First-principles data

- NbTaO₅ [P2₁/c, monoclinic]: r2SCAN shifted to the HSE06 gap refractive index at 589 nm normal to the bc plane 1.99, c-axis refractive index at 589 nm 2.00, refractive index for 589 nm light polarised parallel to the b-axis 2.03